DFT results

Al5AsP4 (Cm) / DFT (LDA) (remark: doubtful) / CBM effective mass: 0.32 m₀